Simulation summary

Calculations on the reaction N-H* + MoCl5 → N-MoCl4* + HCl at a full inhibitor layer of 2,2,6,6-tetramethyl-3,5-heptanedione (enol) (bound by Hthd + NH2* → C11H19O2* + NH3; 1.7 per nm²), less one molecule per cell, on amorphous Si3N4 with surface densities of 4.3 NH2 and 4.3 NH per nm² (1.16 nm² supercell) with r2SCAN+rVV10 (remark: an unconfirmed saddle; one patch of a glass that a learned potential made; the reference layer relaxed to a lower form; the slab has a lower form) yield a Bader net atomic charge of the reacting H at the saddle point of 0.45 e, a Bader net atomic charge of the reacting Mo at the saddle point of 2.12 e and a Bader net atomic charge of the reacting Cl at the saddle point of -0.68 e.